DFT results

[PBE0] Zr3SnO8 in I-42m, No. 121 (remark: doubtful: it includes the strain energy of another functional's geometry): enthalpy of mixing ΔH_mix from the P42/nmc end members ZrO2 and SnO2 = -12.23 meV/atom